Computed values

DFT-PBEsol predicts that KLaZr2O6 in I-42m has an energy of formation of -3.29 eV/atom.

AM05 predicts that CaO6Ru2Sr in Imm2, no. 44 (remark: doubtful: it includes the strain energy of another functional's geometry) has an energy of formation of -1.76 eV/atom.